Computed values

1. HfPt₂S₃Se₃ [P3m1], tellurium dopant on a selenium site (site 2 of 3), 1 in 12: HSE06+D3(BJ) (remark: doubtful: it includes the strain energy of another functional's geometry) substitution energy 1.0 eV
2. CaNi₂ [P6₃/mmc]: GGA-PBEsol unit-cell edge length a 4.988 angstrom, c-axis length 8.234 angstrom, ρ 5.896 g cm⁻³, ⟨dNN⟩ 2.625 angstrom, minimum interatomic distance 2.466 angstrom
3. AuSn₄Sb₂ [C2/m]: GGA-PBEsol E_f 0.0 eV/atom
4. BaMgAg [Pnma], (001) surface, 9.0 Å film: MACE-MPA-0 (machine-learned potential) surface energy per unit area 0.4 J/m2
5. MnCuFe₃Al₃ [Imm2]: GGA-PBEsol cell volume per atom 12 Å^3/atom
6. La₂Ru₂Al [C2/c]: r2SCAN+SOC average DOS within approximately ±0.4 eV of the Fermi level 0.545 states/eV per atom
7. NaCuZrTe3 [Pnma], (100) surface, 22.1 Å film: GGA-PBEsol surface energy per unit area 0.2 J/m2
8. BaCa3Mg4Bi8 [I4mm]: r²SCAN ρ 6.724 g cm⁻³, ⟨dNN⟩ 3.145 angstrom, unit-cell edge length a 6.493 angstrom, c-axis length 23.74 angstrom, mean separation ⟨d⟩ between barium and its 12 closest neighbors 3.742 angstrom, mean separation ⟨d⟩ between calcium and its 12 closest neighbors 3.676 angstrom
9. HfZr₂TiSi₈ [Amm2], neutral zirconium monovacancy, 36-atom cell, from the pure elements: GGA-PBEsol E_f 3.7 eV
10. Sc₅Co₂Ag [Fmmm], neutral silver monovacancy, 32-atom cell: HSE average DOS within approximately ±0.4 eV of the Fermi level 0.729 states/eV per atom
11. Y₆CoCu₅ [C2/m], nickel dopant on a copper site (site 2 of 3), 1 in 10: BEEF-vdW average DOS within approximately ±0.4 eV of the Fermi level 0.760 states/eV per atom
12. chalcopyrite ZnSiAs2 [I-42d]: GGA-PBEsol cell volume per atom 21 Å^3/atom